- junction between In0.75Al0.25As and In0.1875Al0.8125As0.25Sb0.75, strained to In0.875Al0.125As (001): HSE06 + spin-orbit coupling CBO (second layer − the first layer) 1.01 eV, VBO (first layer − the second layer) -0.335 eV, calculated bandgap of the first layer 0.766 eV, calculated bandgap of the second layer 1.44 eV
- hexagonal W2ReC3 (P-6m2): DFT-r2SCAN shear modulus 300 GPa, tensile modulus 726 GPa
- BN (110) (F-43m) on top of SrBiO3 (10-1) (P2_1/c): r2SCAN+rVV10 with HSE06 band edges VBO (film − the substrate) -0.518 eV, CBO (film − the substrate) 4.18 eV
- P4/nmm BaHfN2(001) on F-43m BeTe(110): r2SCAN+rVV10 work of separation 0.307 J/m^2, closest atomic contact across the interface 3.62 angstrom, interface dipole potential -1.39 eV
- SnF4 (001) (I4/mmm)/CaSnO3 (010) (Pnma) interface: r2SCAN+rVV10 work of separation 0.539 J/m^2, closest atomic contact across the interface 2.36 angstrom, interface dipole potential 2.08 eV
- MoO2 (001) (P4_2/mnm)/SrZn2P2 (0001) (P-3m1) interface: r2SCAN+rVV10 (remark: this method failed a lab check: work of separation) work of separation 1.48 J/m^2
- Ta2Si on Si(111): DFT-r2SCAN interfacial energy per unit area (γ_int) 1.48 J/m^2
- GaAs (110) (F-43m)/PbZrO3 (001) (Pbam) interface: r2SCAN+rVV10 work of separation 0.726 J/m^2, closest atomic contact across the interface 1.94 angstrom, interface dipole potential 1.91 eV